Simulation summary

formula  symmetry  system  theory  result
orthorhombic Tl2Cu2ZrTe4  C222, no. 21  -  r2SCAN+rVV10  volume 29.1 Å³ per atom
Tm3Sc2Al3O12  Ia-3d  -  r2SCAN meta-GGA  G-modulus 94 GPa; Young modulus 240 GPa
CaGe2O5  Cmce  -  HSE06 hybrid DFT  calculated energy gap 4.30 eV
orthorhombic SrNi5As3  Cmcm, no. 63  (010) slab, no spin  r2SCAN meta-GGA  vacuum work function 3.75 eV